Computed values

We ran HSE06 on NaLi2YSb2 (space group #164) and found that its volume is 22.7 A^3/atom.
We ran r2SCAN on Mg3FeAl9Si5 (space group #189) and found that its ΔHf is -0.07 eV per atom.
We ran r2SCAN+U on FeAl2O3(AsO4) (space group #8) and found that its calculated Eg is 3.14 eV.
We ran r2SCAN+D4 on Nb3Br7 (space group #139) and found that its net spin moment is 0.00 μB per atom.
When CsLi3Hg2S4 (space group Cmme) is calculated with r2SCAN+rVV10, the net spin moment is 0.00 μB per atom.
We ran r2SCAN on Li2SiN2 (space group #137) and found that its volume is 8.4 A^3/atom.
We ran r2SCAN+rVV10 on ZrBrCl (space group C2/m) and found that its calculated Eg is 0.46 eV.
We ran r2SCAN+rVV10 on CsBr2F (space group #187) and found that its volume is 38.5 A^3/atom.
We ran r2SCAN+rVV10 on SrInI3 (space group Cmcm) and found that its net spin moment is 0.00 μB per atom.
We ran r2SCAN on MgOsGe2 (space group #63) and found that its ΔHf is -0.15 eV per atom.
We ran r2SCAN+U on Mg2Cr(PO4)2 (space group #14) and found that its theoretical density is 3.29 g/cm3 and its signed distance to the hull of all other phases (positive above) is 29 meV atom⁻¹.
When Sn3Ge2Br8 (space group #166) is calculated with r2SCAN+rVV10, the net spin moment is 0.00 μB per atom.
We ran PBEsol on FeCr2Se5 (space group #63) and found that its largest atomic magnetic moment is 1.42 μB, its volume magnetization μ0M is 0.00 T, its magnitude of the spin polarisation of the Fermi-level density of states is 0.0 % and its energy of the lowest non-ferromagnetic order relative to the ferromagnetic state is -12 meV per magnetic atom.
When KHgBi (space group #194) is calculated with r2SCAN, the volume is 37.1 A^3/atom.
We ran r2SCAN+rVV10 on CsTaBr2Cl4 (space group #15) and found that its net spin moment is 0.00 μB per atom.
We ran r2SCAN on Ca2Bi (space group #139) and found that its ΔHf is -0.93 eV per atom.
We ran r2SCAN+rVV10 on MgH2SO4F2 (space group #15) and found that its theoretical density is 2.34 g/cm3, its signed distance to the hull of all other phases (positive above) is 53 meV atom⁻¹ and its cohesion energy is 4.25 eV per atom.
When PtBrCl (space group P-1) is calculated with r2SCAN+rVV10, the volume is 24.0 A^3/atom.
We ran r2SCAN on Be2AlF7 (space group C2/m) and found that its volume is 13.9 A^3/atom.
When Ca2Pd3Ge (space group #166) is calculated with r2SCAN, the volume is 18.7 A^3/atom.
We ran r2SCAN on YPt4Be4 (space group P42/nmc) and found that its net spin moment is 0.00 μB per atom.
When LiMn2CuAs2 (space group #129) is calculated with r2SCAN, the net spin moment is 0.00 μB per atom.
When NaCaBiO3 (space group #144) is calculated with r2SCAN+rVV10, the volume is 14.4 A^3/atom.
We ran r2SCANh on KBaYCl6 (space group #174) and found that its net spin moment is 0.00 μB per atom.
We ran r2SCAN on Ce2MnFe3 (space group R-3m) and found that its net spin moment is 1.17 μB per atom.
We ran HSE06 on YAc3Te6 (space group #167) and found that its calculated Eg is 1.64 eV.
We ran r2SCAN on MnPdF5 (space group #2) and found that its volume is 12.7 A^3/atom.
When Hf2CdN (space group #194) is calculated with r2SCAN, the shear modulus of elasticity is 86 GPa and the elastic modulus is 215 GPa.
We ran PBEsol's bands and phonons, by Fröhlich's formula on TlMgF3 fluoroperovskite and found that its Fröhlich coupling constant α of the more strongly coupled carrier is 8.4.
We ran r2SCAN+U on CrTi3O6 (space group #1) and found that its calculated direct band gap is 1.13 eV.
We ran r2SCAN on Cs2AgGdCl6 (space group #225) and found that its ΔHf is -2.15 eV per atom.
We ran r2SCAN+rVV10 on Eu2HfO4 (space group I4/mmm) and found that its ΔHf is -3.46 eV per atom.